Calculated properties

[r²SCAN on HSE06 geometries] wurtzite aluminium nitride, point defect Be_Al, charge 0, spin 1/2, about C3v symmetry, nucleus: N with 4 Al at 1.89 to 1.90 Å, 2.88 Å from the atom with the most spin, mean of 3 alike: CQ(¹⁴N) = 0.21 MHz, site spin magnetisation (Voronoi-cell integration) = 0.047 electrons